When the Fe-Pd-Pt compound FePdPt4 (P4/mmm) is calculated with r²SCAN, the magnetisation is 0.61 T and the spin polarisation at Fermi level is -24 %.

When Ca2YAgTe4 (P2/m) is calculated with r²SCAN shifted to the HSE06 gap+SOC, the refractive index at 589 nm (at 45° from a) is 3.07, the refractive index at 589 nm (along b) is 3.10 and the refractive index at 589 nm (at 26° from c) is 3.19.

When ScAu2In2 (Pmmn) is calculated with r²SCAN, the resistivity times mean free path along worst axis is 81.8 ×10⁻¹⁶ Ω m².

When SrS3 (P-421m) is calculated with r²SCAN, the mean Bader charge (Sr) is 1.56 e and the mean Bader charge (S) is -0.52 e.

When the Cr-Mn-Co compound Cr2MnCo5 (I4/mmm) is calculated with r²SCAN, the mean Bader charge (Cr) is 0.44 e, the mean Bader charge (Mn) is 0.48 e and the mean Bader charge (Co) is -0.27 e.

When the Gd-Au-In compound GdAuIn (P-62m) is calculated with r²SCAN, the mean Bader charge (Gd) is 1.59 e, the mean Bader charge (Au) is -1.58 e and the mean Bader charge (In) is -0.01 e.

When K2ScPuO6 (potassium scandium plutonium oxide) (Fm-3m) is calculated with r²SCAN, the magnetic moment is 0.0 μB/atom.

We ran r²SCAN on Cu2MnSb (copper manganese antimonide) (P4/mmm) and found that its nearest neighbours (Cu–Mn) is 2.78 Å and its nearest neighbours (Cu–Sb) is 2.78 Å.